single O₂ molecule on a suspended graphene membrane with a nanopore left by one missing six-membered ring and 6 nitrogen atoms replacing the rim carbons, dissociated and chemisorbed / r²SCAN+rVV10 (remark: one such state, which may not be the lowest) / distance d_CM along the surface normal from the sheet's mid-plane to the centre of mass: 0.00 angstrom / lateral center-of-mass offset from the defect center: 1.55 angstrom / Bader charge of the molecule's atoms together: -0.88 e / shortest O(molecule)–N(sheet) distance: 1.26 angstrom / O-O distance between the molecule's formerly bonded atoms: 2.397 Å / maximum displacement magnitude u_max among sheet atoms: 0.37 angstrom